Simulation summary

MnFeAs [P-62m] by DFT (r2SCAN) => RMS Fermi velocity vF,rms 2.58 10⁵ m/s, a-axis plasma frequency 1.82 eV, plasma frequency along the b axis 1.82 eV, c-axis plasma frequency 2.68 eV
Zr₃GeC [Cmcm, no. 63], (011) surface plane by DFT (r2SCAN) => E_vac − EF 3.6 eV
CuNa₄O₃ [Cc, no. 9] by harmonic phonons (r²SCAN+U, with PBEsol+U's Born charges) => lowest optical phonon frequency at Γ from r2SCAN+U (negative if imaginary) 39 cm⁻¹, r2SCAN+U maximum zone-center phonon frequency without the nonanalytic correction 559 cm⁻¹, r2SCAN+U frequency of the lowest cell-doubling zone-boundary phonon (imaginary modes listed as negative) 27 cm⁻¹, r2SCAN+U most negative phonon frequency (0 if no imaginary modes) 0 cm⁻¹, highest r2SCAN+U phonon frequency 590 cm⁻¹, centroid of the r2SCAN+U phonon DOS 258 cm⁻¹
Sr3Sn2O7 [Cmcm] by hybrid DFT (HSE06) => calculated smallest direct gap 4.21 eV
LiMnTiO4 [C2/c], (001) surface by DFT (r2SCAN) => VBM depth below vacuum 5.1 eV
FeGd₃O₆ [Cmc2₁, no. 36] by DFT (r2SCAN) => volumetric mass density 7.46 g/cm^3, decomposition energy (negative if stable) 0 meV/atom, cohesive energy of the solid 6.62 eV atom⁻¹
SnCu₂TeSe₂ [Cmc2₁, no. 36] by HSE06+D3 => V/N 24 A^3/atom
Mo₄Nb [R-3m, no. 166], (01-12) surface plane by DFT (r2SCAN) => surface energy γ 3.2 J/m^2
SnCa₃Se₄ [R-3m, no. 166], temperature: 600, bands: hse06, carriers: electrons, doping: 19 by AMSET without the carriers' screening of phonons (r²SCAN's bands fitted to HSE06's, with spin-orbit coupling) => μe (AMSET, 600 K) 14 cm² V⁻¹ s⁻¹, second-best-axis μn at 600 K computed with AMSET 20 cm² V⁻¹ s⁻¹, POP share of the total electron scattering rate at 600 K (pure crystal) 98 %, electron POP scattering rate at 600 K (undoped crystal) 326.3 per ps, electron drift mobility μ computed using AMSET at a carrier density of 10¹⁹ cm⁻³ and 600 K 13 cm² V⁻¹ s⁻¹, electrical conductivity at an electron concentration of 10¹⁹ cm⁻³ and 600 K (AMSET) 21 S/cm
ordered YTe₀.₅S₀.₅ [R3m, no. 160] by r²SCAN+rVV10 (remark: only rough, in a semimetal) => ωp,mid/ωp,max (principal values) 1
IrSc₆O₁₂ [R-3, no. 148] by r²SCAN, with HSE06's ε∞ => maximum zone-center phonon frequency with LO-TO splitting 770 cm⁻¹, static birefringence Δn(0) 0.504
Pd12Cu6Te [R-3] by DFT (r2SCAN) => V/N 14 A^3/atom
Sn₄LiSe₈ [F-43m, no. 216] by r²SCAN+rVV10 => bulk modulus B 43 GPa
Al₂Zn₃O₆ [R3m, no. 160] by DFT (r2SCAN) => net spin moment 0.0 μ_B/atom
ordered Sr₀.₇₅Ca₀.₂₅Ge₂ [R32, no. 155], (0001) surface plane by DFT (r2SCAN) => surface energy γ 0.6 J/m^2
TmSbO4 [P-1] by Boltzmann equation in r²SCAN => ratio of coherence conductivity κc to total lattice thermal conductivity κL at 300 K (BTE with the r2SCAN functional) 7.28 %, anisotropy factor κ_lat(max)/κ_lat(min) at T = 300 K from the BTE with the r2SCAN meta-GGA 1.48, lowest directional κL at 300 K (r2SCAN) 3.67 W/m·K, mean phonon Γ/ω at 300 K (r2SCAN BTE) 1.46 %, κl,avg (300 K, phonon BTE, r2SCAN) 4.68 W/m·K
ScAsO4 [I41/a] by a fit to the RPA's screening (on r²SCAN's bands) => inverse screening radius 1.50 Å⁻¹
Zr₆CO₂ [P-31m, no. 162] by DFT (r2SCAN) => enthalpy of formation -1.5 eV atom⁻¹
Ba₃O₂Br [P2₁/m, no. 11], (110) surface plane by DFT (r2SCAN) => E_vac − EF 2.0 eV
CdBi₄Te₇ [P-3m1, no. 164] by HSE06+D3 => calculated smallest direct gap 0.70 eV, volumetric mass density 8.11 g/cm^3, decomposition energy (negative if stable) 7 meV/atom
V₅Cs₂O₁₃ [I4mm, no. 107] by DFT (r2SCAN) => enthalpy of formation -2.6 eV atom⁻¹
FeCa₂O₄ [Cmce, no. 64] by DFT (r2SCAN) => modulus of rigidity 71 GPa, tensile modulus 181 GPa
Fe3Co7 [C2/m], (101) surface by r²SCAN+rVV10 => E_vac − EF 5.0 eV
Ta₂MgO₆ [Pbcn, no. 60], (310) surface plane by DFT (r2SCAN) => surface energy γ 1.3 J/m^2